rev-vdW-DF2 predicts that Rh(CH2CHCH2)3 adsorbed on Rh(211) precovered with 7.9 O per nm² (1.78 nm² cell) has a minimum Rh(ads)-Rh(surf) bond distance of 2.75 Å, a shortest interfacial C–Rh bond, adsorbate C to surface Rh of 2.10 Å, a longest Rh–C bond in the adsorbed species of 2.32 Å and a r_max(C–C), adsorbate-internal bonds of 1.49 Å.